DFT results

Formula & Space group & Case & Theory & Remark & Result \\
\hline
Al$_3$Ti$_4$ & P6/mmm, #191 & - & HSE & without LO-TO splitting & highest-frequency Γ mode without LO–TO splitting 502 cm^-1 \\
NiAg4Cu2 & I4/mmm & - & GGA-PBEsol & - & frequency of the lowest Γ-point optical mode (negative values denote imaginary frequencies) -38.97 cm^-1 \\
ScRh3 & Pm-3m & on the lattice of TaRh3 & GGA-PBEsol & without LO-TO splitting & highest-frequency Γ mode without LO–TO splitting 260 cm^-1 \\
In4GaP4As & I-4m2 & - & r2SCAN+D3(BJ)-ATM & doubtful & one-third of the trace of the high-frequency dielectric tensor 10.14; zero-frequency electronic refractive index (directional average) 3.185 \\
AuCa$_2$N & R-3m, #166 & - & PET-MAD-S 1.6 (machine-learned potential) & - & frequency of the lowest Γ-point optical mode (negative values denote imaginary frequencies) 74.52 cm^-1 \\
BiPt$_4$Dy$_4$Sb$_3$ & P-43m, #215 & - & PBEsol+U+SOC & - & largest single-site spin moment (m$_{max}$) 4.896 μ_B; maximum absolute site-resolved orbital moment m$_{orb}$ 2.833 μ_B \\
Ga$_4$MgO$_7$ & C2/c, #15 & - & DD-r2SCANH & - & theoretical E$_{gap}$ 6.19 eV \\
CaPb2F6 & Immm & - & HISS+SOC & - & theoretical direct gap E$_g$,dir 6.423 eV \\
ZnCu$_2$SiS$_2$Te$_2$ & Fmm2, #42 & - & GGA-PBEsol & - & mean atomic volume 21.5 Å³ per atom \\
Y$_3$MgC & Pm-3m, #221 & +3% axial strain in the [110] direction & SevenNet-0 (machine-learned potential) & without LO-TO splitting & highest-frequency Γ mode without LO–TO splitting 343 cm^-1 \\
PtSn$_3$S$_6$Se$_2$ & P3m1, #156 & - & rVV10 & - & mean atomic volume 23.5 Å³ per atom \\
Al$_4$Ti$_5$La & P4/mmm, #123 & lattice fixed to that of LaSc$_5$Al$_4$ & GGA-PBEsol & - & average nearest-neighbor distance ⟨d$_{NN}$⟩ 2.903 angstrom; average distance from the Ti site to the atoms in its nearest-neighbour shell 2.857 angstrom \\